First-principles data

At the DFT (LDA) level, ZnAl2P2I2 (No. 160) (at 3 GPa) shows a computed electronic band gap of 0.00 eV. At the DFT (LDA) level, wurtzite tin carbide (No. 186) shows a computed electronic band gap of 1.26 eV.